Calculated properties

Crystal; Space group; Case; Method; Ionization potential [eV]
Li2CaGeO4; I-42m; (100)-oriented surface, top layer 2 O, then Li2CaGe, from the bulk band edges; HSE06; 8.8